Simulation summary

formula & space group & case & method & result \\
\hline
hexagonal CoFe & P$\bar{6}$m2, no. 187 & Ti on the Fe site (Ti$_\text{Fe}$), on 1 of 18 sublattice sites & PBEsol+DMFT & largest lasting moment of a d shell in the paramagnet 1.650 μB; largest instantaneous moment of a d shell 2.343 μB \\
D022 TaAl$_3$ & - & Mn on the Ta site (Mn$_\text{Ta}$), 11.1% Mn-doped & PBEsol+DMFT & largest lasting moment of a d shell in the paramagnet 2.206 μB; largest instantaneous moment of a d shell 2.682 μB \\
tetragonal RuCo$_2$NiAl$_4$ & P4/mmm, no. 123 & - & PBEsol+DMFT & largest lasting moment of a d shell in the paramagnet 0.173 μB; largest instantaneous moment of a d shell 1.343 μB; mass enhancement of the quasiparticles 1.370 \\
rhombohedral Ti$_3$Al$_2$ & R$\bar{3}$m, no. 166 & - & PBEsol+DMFT & largest lasting moment of a d shell in the paramagnet 0.341 μB; largest instantaneous moment of a d shell 1.681 μB \\